Calculated properties

gas-phase protolysis Ni(EtCp)2 + CH3OH → Ni(CH3O)(EtCp) + EtCpH, EtCpH: 1-ethylcyclopentadiene / transition-state theory with Eckart tunneling on ωB97M-V//ωB97X-D3(BJ) (remark: this method missed its lab check on rates) / log10 P_rxn (per collision, T = 100 °C, high-pressure limit): -17.8 / log10 P_rxn (per collision, T = 200 °C, high-pressure limit): -15.3 / log10 P_rxn (per collision, T = 300 °C, high-pressure limit): -13.6 / log10 P_rxn (per collision, T = 400 °C, high-pressure limit): -12.4
the gas-phase ligand exchange Ir(Me-amd)(CO)2 + AlCl3 → IrCl(CO)2 + Al(Me-amd)Cl2, Me-amd: N,N'-dimethylacetamidinate / transition-state theory with Eckart tunneling on ωB97M-V//ωB97X-D3(BJ) (remark: not checked against measurements; in ωB97M-V at 300 °C it's limited by collisions, so only an upper bound; overstated, as the saddle lies below the reactants; the pair may be trapped as a complex) / log10 P_rxn (per collision, T = 100 °C, high-pressure limit): -0.1 / log10 P_rxn (per collision, T = 200 °C, high-pressure limit): -0.1 / log10 P_rxn (per collision, T = 300 °C, high-pressure limit): -0.1 / log10 P_rxn (per collision, T = 400 °C, high-pressure limit): -0.1